DFT results

When the gas-phase reaction ScCp2I → ScCp2 + I is calculated with PBE0-D3(BJ), the initial-state Sc-I bond length for the ligand that is lost is 2.769 Å, the Wiberg-Mayer bond order to the leaving group (total) is 0.78, the k_rel (relaxed force constant) of the bond undergoing dissociation is 102 N/m, the net charge on the dissociating ligand in the undissociated reactant from Bader analysis is -0.70 e and the De (frozen fragment geometries) is 405 kJ/mol.